Crystal; System; Theory; Result
Cl-covered Ge(111); "reaction Ge2H6(g) + Cl* → GeH3* + GeH3Cl(g) (exchange with a surface group; the two bonds swap partners) at a surface Ge atom, 1.25 nm² cell"; r2SCAN+rVV10; length of the new Ge-Ge bond in the product 2.45 Å
2×1-reconstructed Si(001) with rebonded SB steps, otherwise H-terminated; "reaction GeH4(g) → GeH3* + H* (dissociative adsorption; GeH3 goes to the Ge atom and H to the Si atom) at two neighbouring rebonded atoms at a step's foot (bare Si and bare Ge), 4.73 nm² surface cell"; r2SCAN+rVV10; "length of the new Ge-Ge bond in the product 2.43 Å; length of the new H-Si bond in the product 1.49 Å"